First-principles data

GaAlNAs (P3m1), at 9 GPa
functional: r²SCAN
electronic density of states near the Fermi level (within about 0.2 eV): 0.106 states/eV per atom
direction-averaged Drude plasma frequency: 2.404 eV
ab-plane unscreened plasma frequency: 2.612 eV
intraband plasma frequency ωp (E ∥ c): 1.921 eV
mean ρ0 × λ over crystal directions: 48.70 10⁻¹⁶ Ω m²
ρ0λ within the basal plane: 39.06 10⁻¹⁶ Ω m²

HfCuAl₂ intermetallic (P4/mmm)
functional: optB88-vdW
electronic density of states near the Fermi level (within about 0.2 eV): 0.353 states/eV per atom
mean Fermi velocity ⟨vF⟩: 6.270 10⁵ m/s

SrMoAsO₆ (P312)
functional: PBEsol+U
electronic density of states near the Fermi level (within about 0.2 eV): 0.269 states/eV per atom

Y₂Au₂Te (yttrium gold telluride) (P6̄m2)
functional: HSE06
electronic density of states near the Fermi level (within about 0.2 eV): 0.670 states/eV per atom
polycrystalline shear modulus in the Voigt-Reuss-Hill approximation: 11.97 GPa
aggregate Young's modulus Y (VRH): 33.94 GPa
single-crystal elastic constant C11: 114.2 GPa
single-crystal elastic constant C12: 84.75 GPa
single-crystal elastic constant C13: 43.78 GPa

PdLiIn₂ intermetallic (Fm3̄m)
functional: HSE06
electronic density of states near the Fermi level (within about 0.2 eV): 0.209 states/eV per atom
mean Fermi velocity ⟨vF⟩: 13.02 10⁵ m/s

Au₃Si (gold silicide) (Pm3̄m)
functional: vdW-DF-cx
electronic density of states near the Fermi level (within about 0.2 eV): 0.353 states/eV per atom
mean Fermi velocity ⟨vF⟩: 8.123 10⁵ m/s

YCo₃B₂ (yttrium cobalt boride) (P6/mmm), at 10 GPa
functional: PBEsol
electronic density of states near the Fermi level (within about 0.2 eV): 0.503 states/eV per atom

SrSn₄ intermetallic (I4/mmm)
functional: rev-vdW-DF2
electronic density of states near the Fermi level (within about 0.2 eV): 0.473 states/eV per atom

Mo₂Al₃ intermetallic (Fdd2)
functional: HISS+SOC
electronic density of states near the Fermi level (within about 0.2 eV): 0.392 states/eV per atom

TiAu4 (I4/m)
functional: HSE06
remark: doubtful: the average over energy may be far from the value at the Fermi level itself, and can even change the other way
electronic density of states near the Fermi level (within about 0.2 eV): 0.337 states/eV per atom

TiGaSi (titanium gallium silicide) (Cmcm), -0.8% uniaxial strain along [010]
functional: PBEsol
electronic density of states near the Fermi level (within about 0.2 eV): 0.506 states/eV per atom
strain energy: 0.448 meV/atom
uniaxial stress (tension positive): -1.361 GPa

Hf3VC2N2 (P4mm)
functional: BEEF-vdW
remark: doubtful: the cell isn't fully relaxed
electronic density of states near the Fermi level (within about 0.2 eV): 0.493 states/eV per atom
electron spin polarization in an energy window around EF: 55.95 %
largest local magnetic moment (spin contribution): 1.277 μB

Ca2BiSb2 (Immm), +2.4% biaxial strain in the (100) plane
functional: r²SCAN
electronic density of states near the Fermi level (within about 0.2 eV): 0.420 states/eV per atom
strain energy: 6.917 meV/atom
mean in-plane stress (negative in compression): 1.454 GPa

WC-type HfS, -1.2% biaxial strain in the (11-20) plane
functional: PBEsol
electronic density of states near the Fermi level (within about 0.2 eV): 0.070 states/eV per atom
strain energy: 4.337 meV/atom
mean in-plane stress (negative in compression): -3.599 GPa

InAl₃N₃Sb (Pm)
functional: SCAN
electronic density of states near the Fermi level (within about 0.2 eV): 0.176 states/eV per atom

HfPtNiZn intermetallic (F4̄3m), +2% biaxial strain in the (111) plane, other dimensions held
functional: r²SCAN
electronic density of states near the Fermi level (within about 0.2 eV): 0.542 states/eV per atom
mean Fermi velocity ⟨vF⟩: 5.446 10⁵ m/s
strain energy: 14.31 meV/atom
mean in-plane stress (negative in compression): 7.219 GPa